DFT results

Compound	Case	Theory	⁶⁹Ga quadrupole coupling constant [MHz]	net spin within the atom's Voronoi cell [electrons]
alpha-GaN	B-for-Ga substitution paired with a Mn-for-Ga substitution, charge 0, spin 2, about C1 symmetry, nucleus: Ga with 4 N at 1.94 to 1.96 Å, 3.24 Å from the atom with the most spin	r²SCAN on HSE06 geometries	3.17	0.011